Computed values

r2SCAN+rVV10 gives the BaBi2O4(0001) surface (space group R-3m) a valence band maximum below the vacuum level of 4.68 eV.
r2SCAN+U gives the (101) surface of Mg4VO5 (space group C2/m) a valence band maximum below the vacuum level of 2.44 eV.
r2SCAN gives the O5Rb3Re(10-1) surface (space group P-1) a valence band maximum below the vacuum level of 3.82 eV.
r2SCAN+rVV10 gives the As2MoTe2(0001) surface (space group R-3m) a valence band maximum below the vacuum level of 5.11 eV.
r2SCAN gives the OsS2(101) surface (space group Pnnm) a valence band maximum below the vacuum level of 4.75 eV.
r2SCAN+rVV10 predicts that the (102) surface of MgBe3Se4 (space group I-42m) has a valence band maximum below the vacuum level of 6.24 eV.
r2SCAN+rVV10 gives the CdNa2S4Sn(010) surface (space group Pmn21) a valence band maximum below the vacuum level of 5.32 eV.
r2SCAN predicts that the sulvanite-type Cu3S4Ta(100) surface has a valence band maximum below the vacuum level of 4.77 eV.
r2SCAN predicts that the Cs2GeO3(100) surface (space group Cmcm) has a valence band maximum below the vacuum level of 3.49 eV.
PBEsol gives the MgN6Zr4(131) surface (space group C2/m) a valence band maximum below the vacuum level of 4.24 eV.
r2SCAN predicts that the B2CaO6Sn(01-12) surface (space group R-3) has a valence band maximum below the vacuum level of 7.69 eV.
r2SCAN predicts that the (0001) surface of Na2LiTaNb2O6 (space group P63/mmc) has a valence band maximum below the vacuum level of 1.16 eV.